First-principles data

Experimentally, unstrained GdCo4B4 (P42/nmc) has a = 5.043, c = 7.049 Å (298 K). We ran PBE on GdCo₄B₄ (P4₂/nmc, No. 137) (uniaxial strain ε = -1.2% along [110]) and found that its a-axis lattice constant is 4.997 Å, its lattice constant c is 7.020 Å, its calculated density is 8.268 g/cm3, its average nearest-neighbor distance is 1.996 Å, its shortest center-to-vertex distance in the Co coordination polyhedron is 2.034 Å and its maximum distance from Co to its first-shell neighbors is 2.116 Å. When Ga5P2As2Sb (R3m) is calculated with PBEsol, the a-axis lattice constant is 4.003 Å, the lattice constant c is 49.12 Å, the calculated density is 4.984 g/cm3 and the average nearest-neighbor distance is 2.417 Å. When Cd₆S₃Se₂Te (P31m, No. 157) (uniaxial strain ε = +3% along [11̄00]) is calculated with PBE, the a-axis lattice constant is 7.656 Å, the lattice constant c is 7.043 Å, the calculated density is 5.017 g/cm3, the average nearest-neighbor distance is 2.617 Å, the shortest center-to-vertex distance in the Cd coordination polyhedron is 2.573 Å and the maximum distance from Cd to its first-shell neighbors is 2.849 Å. We ran rev-vdW-DF2 on Pt₃SeS₅ (P3m1, No. 156) ((0001)-plane biaxial strain: +1.5%) and found that its a-axis lattice constant is 3.670 Å, its lattice constant c is 14.32 Å, its calculated density is 8.197 g/cm3, its average nearest-neighbor distance is 2.436 Å, its shortest center-to-vertex distance in the Pt coordination polyhedron is 2.424 Å and its maximum distance from Pt to its first-shell neighbors is 2.502 Å. When VTiCN (P4/mmm, No. 123) (uniaxial strain ε = +2% along [001]) is calculated with PBEsol, the a-axis lattice constant is 2.954 Å, the lattice constant c is 4.225 Å, the calculated density is 5.623 g/cm3, the average nearest-neighbor distance is 2.089 Å, the shortest center-to-vertex distance in the C coordination polyhedron is 2.089 Å and the maximum distance from C to its first-shell neighbors is 2.112 Å. We ran PBEsol on Fe₃Pt₄Ni₅ (Pmmm, No. 47) (uniaxial strain ε = +2.4% along [001]) and found that its a-axis lattice constant is 3.597 Å, its cell length b is 3.666 Å, its lattice constant c is 11.31 Å, its calculated density is 13.81 g/cm3, its average nearest-neighbor distance is 2.566 Å and its shortest center-to-vertex distance in the Pt coordination polyhedron is 2.564 Å. Experimentally, unstrained LaAlO3 (perovskite, Pm-3m) has a = 3.79 Å (cubic perovskite cell). Experimentally, unstrained LaAlO3 (rhombohedral perovskite, R-3c) has a density of 6.51 g/cm³. We ran PBEsol on cubic LaAlO3 (Pm-3m) (+2% biaxial strain in the (111) plane) and found that its a-axis lattice constant is 3.811 Å, its calculated density is 6.422 g/cm3, its average nearest-neighbor distance is 2.058 Å, its shortest center-to-vertex distance in the O coordination polyhedron is 1.905 Å, its maximum distance from O to its first-shell neighbors is 1.905 Å and its lattice strain perpendicular to the (111) planes is -0.919 %. We ran PBEsol on Ge₅Si (Imm2, No. 44) ((001)-plane biaxial strain: +1%) and found that its a-axis lattice constant is 4.036 Å, its cell length b is 12.09 Å, its lattice constant c is 5.587 Å, its calculated density is 4.767 g/cm3, its average nearest-neighbor distance is 2.434 Å and its shortest center-to-vertex distance in the Ge coordination polyhedron is 2.416 Å.